protolytic elimination of HCl from WO2(OH)Cl + H2O to form WO2(OH)2 in the gas phase; ωB97X-D3(BJ); activation entropy at 298 K and 1 bar (from separated reactants, singlet path): -154.5 J/(mol K); zero-point contribution to the activation enthalpy (from separated reactants, singlet path): -4.6 kJ/mol
the gas-phase abstraction Cu(Me-amd) + Cl → Cu(CH3NC(CH2)NCH3) + HCl, Me-amd: N,N'-dimethylacetamidinate; ωB97X-D3(BJ); activation entropy at 298 K and 1 bar (from separated reactants, doublet path): -113.4 J/(mol K); zero-point contribution to the activation enthalpy (from separated reactants, doublet path): -19.4 kJ/mol
RhF6 + CH3CH(CH3)OH → Rh(CH3CH(CH3)O)F5 + HF (protonolysis, gas phase); ωB97X-D3(BJ) (remark: spin-contaminated); activation entropy at 298 K and 1 bar (from separated reactants, doublet path): -139.1 J/(mol K); zero-point contribution to the activation enthalpy (from separated reactants, doublet path): -9.1 kJ/mol
the gas-phase protolysis RuH2(PF3)4 + HCl → RuHCl(PF3)4 + H2; ωB97X-D3(BJ) (ωB97X-V for some structures); activation entropy at 298 K and 1 bar (from separated reactants, singlet path): -134.5 J/(mol K); zero-point contribution to the activation enthalpy (from separated reactants, singlet path): 6.3 kJ/mol
the gas-phase insertion SiH2Cl2 + SiHCl → SiH2ClSiHCl2; ωB97X-D3(BJ); activation entropy at 298 K and 1 bar (from separated reactants, singlet path): -165.2 J/(mol K); zero-point contribution to the activation enthalpy (from separated reactants, singlet path): 5.9 kJ/mol
gas-phase oxygen transfer TaHCp2 + N2O → TaH(O)Cp2 + N2; ωB97X-D3(BJ); activation entropy at 298 K and 1 bar (from separated reactants, triplet path): -160.3 J/(mol K); zero-point contribution to the activation enthalpy (from separated reactants, triplet path): 1.4 kJ/mol
gas-phase abstraction Mo((CH3)3CN)2Cl2 + SiCl3 → Mo((CH3)3CN)2Cl + SiCl4; ωB97X-D3(BJ); activation entropy at 298 K and 1 bar (from separated reactants, doublet path): -189.8 J/(mol K); zero-point contribution to the activation enthalpy (from separated reactants, doublet path): 2.1 kJ/mol
gas-phase metathesis of Ti(CH3)Cl3 with SiH3N(CH3)2 to form Ti(N(CH3)2)(CH3)Cl2 and SiH3Cl; ωB97X-D3(BJ); activation entropy at 298 K and 1 bar (from separated reactants, singlet path): -199.5 J/(mol K); zero-point contribution to the activation enthalpy (from separated reactants, singlet path): 7.5 kJ/mol
the gas-phase ligand exchange RuF5 + SiH(CH3)3 → RuHF4 + SiF(CH3)3; ωB97X-D3(BJ); activation entropy at 298 K and 1 bar (from separated reactants, quartet path): -176.2 J/(mol K); zero-point contribution to the activation enthalpy (from separated reactants, quartet path): 4.9 kJ/mol
the gas-phase ligand exchange SiF4 + TiCl4 → SiClF3 + TiCl3F; ωB97X-D3(BJ); activation entropy at 298 K and 1 bar (from separated reactants, singlet path): -153.8 J/(mol K); zero-point contribution to the activation enthalpy (from separated reactants, singlet path): 2.0 kJ/mol
protolytic elimination of CH3CHCH2 from Rh(CH2CHCH2)(CO)2 + CH3CH2OH to form Rh(CH3CH2O)(CO)2 in the gas phase; ωB97X-D3(BJ); activation entropy at 298 K and 1 bar (from separated reactants, singlet path): -175.2 J/(mol K); zero-point contribution to the activation enthalpy (from separated reactants, singlet path): -7.1 kJ/mol
gas-phase abstraction Sc(acac)3 + OH → Sc(CH3C(O)CHC(CH2)O)(acac)2 + H2O, acac: acetylacetonate; ωB97X-D3(BJ); activation entropy at 298 K and 1 bar (from separated reactants, doublet path): -146.4 J/(mol K); zero-point contribution to the activation enthalpy (from separated reactants, doublet path): -2.9 kJ/mol